Simulation summary

An Y(Sc) center (site 1 of 2) in MgSc₂GeO₆ (R3, no. 146) (1 out of 14) was studied in HSE06 hybrid DFT, where its substitution energy E_sub equals 0.4 eV.